First-principles data

[TPSSh] chalcostibite copper antimony disulphide, vanadium dopant on an antimony site, 1 in 8: computed occupied-unoccupied gap = 0.868 eV, total spin moment m_s of the cell = 2 μB, maximum spin magnetic moment on a single atom = 1.927 μB
[MACE-MPA-0 (machine-learned potential)] HfTiFe2Ir2Ga2 (P-4m2, No. 115), neutral antisite hafnium on the iron sublattice, 32-atom cell, from the pure elements: defect formation energy = 0.80 eV